{"compound": "InGaZnO4 (amorphous)", "system": "In atom (bonded to 6 O; 3.65 Å from the defect) at an O vacancy holding one H (charge -1; as H on metal; the missing O was bonded to 1 In, 1 Ga and 2 Zn; nearest metals Ga at 1.7 Å, Zn at 2.0 Å, Zn at 2.4 Å, In at 3.1 Å and Ga at 3.2 Å)", "method": "DFT-r2SCAN", "remark": "not checked against measurements; a learned potential made the glass; it may ionize in a larger cell; metals trap two of the electrons, and in HSE06 such forms are almost never as stable as charge +1; without the cell's charged background, about 0.2 eV higher per unit of positive charge; with the core hole its sign may differ", "initial-state contribution to the In 1s binding energy shift from the average over In atoms in the defect-free film [eV]": -0.42, "In 1s binding energy shift in the initial-state approximation, relative to the same atom without the defect [eV]": 0.05}